First-principles data

rev-vdW-DF2 run on stibnite-type Bi2S3, -3% uniaxial strain along [001], other dimensions held finished: orientationally averaged effective hole mass (harmonic average) = 0.789 m_0, strain energy per atom = 5.354 meV/atom, σ_uniaxial (tensile > 0) = -2.272 GPa
DFT-HSE06 run on CaSnCl6 in R-3, on the lattice of CaTiCl6 finished: computed Eg = 4.3 eV
DFT-HSE06 run on Cu2HfSSe2 in C2/m, +2.4% uniaxial strain along [010] finished: computed Eg^dir = 1.820 eV, strain energy per atom = 2.926 meV/atom, σ_uniaxial (tensile > 0) = 2.096 GPa
r2SCAN+rVV10 run on Tl2SnF2Cl4 in No. 12, +1% biaxial strain in the (001) plane finished: average electron effective mass = 0.81 m_0